We ran PBEsol on Si3GeN4O2 (P1) and found that its bulk modulus B is 112 GPa.